Simulation summary

compound & space group & theory & elastic stiffness coefficient c44 [GPa] & Poisson's ratio from the Hill-averaged bulk and shear moduli & vL (polycrystal) [km s⁻¹] & transverse wave speed cT in a polycrystalline solid [km s⁻¹] & ΘD (elastic) [K] \\
\hline
Ir2Zn3 & P-3m1, No. 164 & DFT (PBEsol) & 33.64 & 0.351 & 4.307 & 2.064 & 277.5 \\